Calculated properties

Within HSE06+D3, monoclinic Ga4TeSe2S (space group No. 10) is found to have a cell parameter a of 6.552 Å, a cell length b of 3.800 Å, a lattice parameter c of 16.45 Å, a theoretical density of 4.835 g/cm^3, a mean nearest-neighbour distance of 2.438 Å and a conventional unit-cell parameter β of 90.74 deg.